CsSbS$_2$ in P2$_1$/c, #14 by HSE06@PBE -> calculated largest gap near E$_F$ 2.457 eV, calculated energy gap between occupied and unoccupied states 2.457 eV
Rb3As5O9 in P31m by HSE06@PBE -> calculated largest gap near E$_F$ 4.205 eV, calculated energy gap between occupied and unoccupied states 4.205 eV
W$_3$S$_5$Se, freestanding sheet by GGA-PBE (remark: doubtful) -> ionization potential 5.40 eV
Li$_4$MgHg$_2$Ge(11$\bar{2}$0) in R3m, #160, 4.6-Å-thick slab by GGA-PBEsol -> ⟨d$_{NN}$⟩ 2.706 Å, film thickness t from the outermost nuclear positions 2.743 Å, shortest interatomic distance d$_{min}$ 2.591 Å